Simulation summary

r2SCAN+rVV10 predicts that a surface Ti atom (bonded to 5 N, and to O of the adsorbate; 0.1 Å above the adsorbate-free surface's top heavy atom) beside intact adsorbed SOCl2 on pristine TiN (100) facet (surface coverage 0.86 nm⁻²) (remark: partly dissociated, with a bond stretched by over 18%; at best metastable, as a reacted form is lower) has a shortest Ti–N bond length of 2.11 Å, a longest Ti-N bond distance of 2.17 Å and a d(Ti–O_ads) of 1.96 Å.